Compound & Space group & Case & Functional & Remark & Result \\
\hline
β-silicon nitride & - & hydrogen in an interstitial position adjacent to a nitrogen vacancy, charge -1, spin 1/2, on the N site with 3 Si at a mean 1.74 Å, about C1 symmetry, nucleus: Si with 4 N at 1.73 to 1.74 Å, 3.08 Å from the atom with the most spin & DD-PBE0 on HSE06 geometries & this charge is never the stable one & atomic spin population (Voronoi partitioning) 0.015 electrons \\
the reaction TaI5(g) + 13/8 Si2Cl6(g) + 39/8 H2(g) → TaSi2(s) + 5/4 SiI4(g) + 39/4 HCl(g) & - & - & optB88-vdW//rev-vdW-DF2 & this method missed its lab check, putting depositions too far uphill & electronic contribution to the reaction energy 6.88 eV; reaction free energy at 200 °C with each gas at 1 bar 4.36 eV; reaction free energy at 300 °C with each gas at 1 bar 3.85 eV; reaction free energy at 400 °C with each gas at 1 bar 3.35 eV \\
pre-reaction adduct in the vapor-phase ligand substitution MoF$_{6}$ + SiH$_{3}$N(CH$_{3}$)$_{2}$ → Mo(N(CH$_{3}$)$_{2}$)F$_{5}$ + SiH$_{3}$F & - & singlet & PW6B95-D3(BJ)//ωB97X-D3(BJ) & not checked against measurements & ΔH_298 with respect to the isolated reactants -42.3 kJ/mol \\
the reaction CH2CHCH* → CHCHCH* + H* on Al/Ni-terminated NiAl(110) & - & - & rev-vdW-DF2 & this method missed its lab check & energy barrier for the surface reaction from the adsorbed initial state 0.65 eV \\
TiSi2 & Fddd & interstitial B, under 1 bar each of B2H6 and H2, if no compound forms & RPBE on rescaled r²SCAN geometries & not checked against measurements; beyond the dilute limit, so only a formal value & common logarithm of the equilibrium B-to-host atom ratio in solid solution at 400 °C 0.3; common logarithm of the equilibrium B-to-host atom ratio in solid solution at 800 °C 2.2 \\
HCl adsorbed on GaN(0001), with OH on three in four of the top Ga atoms and H2O on the rest & - & coverage 0.95 per nm², reacted: split into Cl (unbound) and H (on O), 1 Cl-H bond opened & r²SCAN+rVV10 & not checked against measurements; the slab has an unscreened polarization field; the surface is metastable, as it has a lower form; other products may be lower & adsorption energy of the reacted state relative to the gas-phase molecule (negative if exothermic) -0.98 eV \\
MgO (magnesium oxide) & - & arsenic in an interstitial position, charge +3, no free-carrier scattering, 1e20 defects/cm³ & r²SCAN + T-matrix and Boltzmann transport & this method missed its lab check on dopants that give free carriers; the defect's scattering is probably a little low & phonon thermal conductivity at room temperature including only the defect's force-constant perturbation and not its mass 30.8 W m-1 K-1 \\
the gas-phase dissociation SeMe(SH) → Se(SH) + CH3 & - & - & B2GP-PLYP-D3(BJ)//ωB97X-D3(BJ) & not checked against measurements & BDE(0 K) 2.31 eV \\
gas-phase reaction AlCl2(NEt2) → AlHCl2 + EtN=CHMe & - & - & ωB97M-V//PBE0-D3(BJ) & not checked against measurements & reaction enthalpy change, ΔH$_{rxn}$ (298 K) 161.6 kJ/mol; reaction Gibbs free energy at 298 K and 1 bar 108 kJ/mol; reaction Gibbs free energy at 500 K and 1 bar 68 kJ/mol; reaction Gibbs free energy at 700 K and 1 bar 29 kJ/mol \\
bilayer of a-Al$_{2}$O$_{3}$ on top of a-InGa$_{3}$Zn$_{2}$O$_{8}$ & - & In atom (bonded to 5 O at 2.07 to 2.46 Å; 0.4 Å into the amorphous InGa3Zn2O8 from the interface) in a stack & HSE & one small model of the interface & IAO atomic charge of indium in the electronic ground state 1.26 e \\
monoclinic InGaZnO$_{4}$ (IGZO) & No. 10 & silicon atom occupying a gallium lattice site adjacent to a lithium atom occupying a zinc lattice site, with its cations ordered, in its lowest form at each charge & HSE & not checked against measurements & V$_{rel}$ (q = 0) -4.6 Å3; dE_f/dε for biaxial strain in the (001) plane, tension positive, q = 0 108 meV/%; dE_f/dε (uniaxial stress ∥ [100], tensile ε > 0, q = 0) 12 meV/% \\
the reaction CH3N(C)CH2CNCH2* → CH3N(C)CH2CNCH* + H* on Co(0001) & - & - & optB88-vdW//rev-vdW-DF2 & not checked against measurements & Δ$_{r}$E for separately adsorbed species 0.08 eV \\
SiC & P63mc & V on Si's site at the triple Shockley stacking fault (5,3) on (0001), 4H polytype, Zhdanov numbers counted towards the Si face, charge +1, relative to its cubic site in the bulk on the polar fault's lower-energy side & r²SCAN (VASP) & not checked against measurements; uncertain by about 0.01 eV from the potential step across the fault & relative energy of the site in a cubic-stacked layer 0.9 Å from the fault centre towards the anion-terminated face 0.141 eV; segregation energy in a hexagonally stacked layer 1.6 Å from the fault centre towards the cation face 0.189 eV; relative energy of the site in a cubic-stacked layer 3.5 Å from the fault centre towards the anion-terminated face 0.082 eV; segregation energy in a cubic-stacked layer 4.1 Å from the fault centre towards the cation face 0.196 eV; segregation energy in a hexagonally stacked layer 14.2 Å from the fault centre towards the cation face 0.266 eV \\
oxygen-deficient antipolar Pbca Hf$_{0.5}$Zr$_{0.5}$O$_{2}$ with cation fractions of 6.25% Gd and 3.12% Ge compensated by vacancies at 1.56% of the oxygen positions & - & stress-free, one quasi-random Zr15Hf14Gd2GeO63 cell & LDA & not checked against measurements & shortest pseudocubic lattice parameter 4.996 Å; intermediate pseudocubic lattice constant 5.021 Å; max(a$_{pc}$, b$_{pc}$, c$_{pc}$) 5.203 Å \\
aminated monoclinic HfO2(001), with 3.8 bridging NH2 and 3.8 bridging OH per nm² & - & band of the antisymmetric N-H stretch of NH2 bonded to two Hf (4 modes per cell), 1.1 nm² cell & r²SCAN+rVV10 & - & mean length of the bonds involved in the stretch 1.014 Å; k$_{∥}$ (Cartesian, interatomic, along the bond) 40.9 eV/Å² \\
alpha-Al2O3 & R-3c & Ni on Al's site, in its lowest form at each charge & HSE & the supercell may bias an open shell's anisotropy; not checked against measurements & dE_f/dε for biaxial strain in the (001) plane, tension positive, q = 0 -33 meV/%; strain sensitivity of the defect formation energy under [100] uniaxial tensile stress, signed minimum over orientations (q = 0) -41 meV/%; strain derivative of the defect formation energy for uniaxial stress along [100] (tensile strain positive), charge state 0, maximum over defect orientations 12 meV/% \\